The N–vacancy complex (N_P–Va_Ga) in zinc-blende GaP (F-43m) (q = -2, S = 1/2, approximately C1 symmetry) was studied in DD-PBE0 on HSE06 geometries, where its total spin population on the Ga atoms equals 0.12 electrons, its total spin population on the N atoms equals 0.00 electrons and its total spin population on the P atoms equals 0.88 electrons.